[DFT (PBE)] Ge3Si3N8 (P-6) (remark: without LO-TO splitting): highest Γ-point phonon frequency = 959 1/cm
[DFT (PBE)] NiCu8Sb3 (I-4m2): cell volume per atom = 15.1 Å³/atom